Computed values

Compound; Symmetry; Method; Remark; Mixing enthalpy with respect to Cm MgGeO3 and Cm ZnGeO3 [meV atom⁻¹]
MgZnGe2O6; Cm; PBE; doubtful: it includes the strain energy of another functional's geometry; 9.359